Mo2IrCo5 in Amm2; r²SCAN; distance from Mo to its farthest first-shell neighbor: 2.670 Å